Computed values

Compound	Case	Functional	Remark	¹¹⁵In NQCC (C_Q) [MHz]	Quadrupolar asymmetry parameter ηQ
amorphous InGaZnO4 (cooled at 3 K/ps)	In atom (bonded to 6 O; 3.77 Å from the defect) at interstitial H (charge +1; as a hydroxyl; nearest metals Zn at 2.4 Å, In at 2.6 Å, In at 2.7 Å, Zn at 2.9 Å and Zn at 3.0 Å)	r2SCAN	such values missed their lab check, which had only other elements; a learned potential made the glass	-139	0.31